DFT results

Ag3TaSSe3 (space group R3m, no. 160) ((11-20)-plane biaxial strain: +2%) was studied in hybrid DFT (HSE06), where its lattice constant c equals 11.31 Å, its density equals 5.130 g/cm³, its mean distance to the nearest neighbour equals 2.457 Å, its shortest distance from Se to its first shell of neighbours equals 2.450 Å, its longest distance from Se to its first shell of neighbours equals 2.694 Å and its strain normal to the (11-20) plane equals -1.749 %.
Within DFT (PBEsol), CoPtF6 (space group P-31c, no. 163) is found to have a formation energy of -1.48 eV per atom.
NbS2 (space group Pa-3) was studied in HSE06+D3(BJ), where its density of states within about 0.4 eV of the Fermi level equals 0.589 states/eV per atom, its shear modulus (Hill average) equals 38.69 GPa, its Young's modulus (Hill average) equals 106.4 GPa, its energy relative to the R3m structure equals 446.9 meV/atom, its Poisson's ratio (Hill average) equals 0.376 and its longitudinal speed of sound in a polycrystal equals 6.312 km/s.
RuCo3Ni3 (space group R3m, no. 160) ((0001)-plane biaxial strain: +2.25%) was studied in r2SCAN+rVV10 (remark: doubtful: the average over energy may be far from the value at the Fermi level itself, and can even change the other way), where its density of states within about 0.2 eV of the Fermi level equals 1.135 states/eV per atom.
Fe6GeO8 (space group Fm-3m, no. 225) (at 6 gigapascals) was studied in N12, where its density of states within about 0.4 eV of the Fermi level equals 0.709 states/eV per atom, its spin polarisation near the Fermi level equals -98.47 % and its largest spin moment on one atom equals 1.927 μB.
Sr2BiSbO6 (space group R-3, no. 148) (keeping the Ca2BiSbO6 lattice) was studied in B3PW91, where its computed smallest direct gap equals 4.648 eV and its median energy of the optical transitions equals 9.522 eV.
Within hybrid DFT (HSE06), NbPtAg3Pd (space group Pm, no. 6) (ordered Amm2 structure) is found to have a density of states within about 0.4 eV of the Fermi level of 0.445 states/eV per atom.
Within DFT (PBEsol), Ta4Pt5Pd (space group P4/mmm, no. 123) (+4.5% strain along [100], no Poisson relaxation) (remark: doubtful) is found to have an energy relative to the unstrained cell of 35.92 meV/atom.
Within DFT (PBEsol), Sr2PtCoSi2 (space group P-4m2) (+1.6% biaxial strain in the (001) plane, other dimensions held) (remark: doubtful) is found to have an energy relative to the unstrained cell of 4.750 meV/atom.
Ta2SnS2Se4 (space group P3m1, no. 156) was studied in HSEsol, where its density of states within about 0.2 eV of the Fermi level equals 0.377 states/eV per atom.
PbZn3SSe3 (space group Pmm2, no. 25) (uniaxial strain ∥ [010]: +1%) was studied in GLLB-SC (remark: doubtful), where its hole mass (harmonic mean over directions) equals 0.759 m_e.
Within PET-MAD-S 1.6 (machine-learned potential), Rb2BaZn2S4 (space group P-1) (P-1 order with 50% unlike pairs) is found to have a transverse speed of sound in a polycrystal of 1.932 km/s and an elastic Debye temperature of 210.3 K.
Within CHGNet 0.3.0 (machine-learned potential), ordered Sn0.2Ge0.8Te (space group Cm, no. 8) (uniaxial strain ∥ [100]: +1%) is found to have a volume of 28.3 Å³ per atom.
Ge2SnSSe2 (space group C2, no. 5) (ordered C2 structure with 50% unlike-atom pairs) was studied in DFT (r2SCAN), where its formation energy equals -0.23 eV per atom.
Sn3S2Te4 (space group P3m1, no. 156) was studied in vdW-DF-C09, where its density of states within about 0.2 eV of the Fermi level equals 0.313 states/eV per atom.
PdCuAsO (space group P4/nmm) was studied in DFT (PBEsol), where its density of states within about 0.2 eV of the Fermi level equals 0.520 states/eV per atom.